mullite-type Bi2Al4O9, Zr(Bi) center, 1 out of 4 by DD-r2SCANH → calculated width of the largest electronic gap close to EF 3.305 eV, calculated HOMO-LUMO energy gap ΔEHL 1.509 eV, net spin magnetic moment per cell 1 Bohr magnetons, max. atomic spin moment ms 0.251 Bohr magnetons
TiSi4C5 [Imm2] by DFT (PBEsol) → calculated width of the largest electronic gap close to EF 1.181 eV, calculated HOMO-LUMO energy gap ΔEHL 1.181 eV
SbSI [C2/m], As substituting for S, 1 in 12 by r2SCAN+D3(BJ)-ATM → calculated width of the largest electronic gap close to EF 1.349 eV, calculated HOMO-LUMO energy gap ΔEHL 0.000 eV [observed: undoped SbSI (phase not stated): optical gap = 1.79 eV (indirect forbidden gap, powdered single crystals, diffuse reflectance)]
CuPbAsO4 [#2] by HSE12 → calculated width of the largest electronic gap close to EF 3.722 eV, calculated HOMO-LUMO energy gap ΔEHL 3.722 eV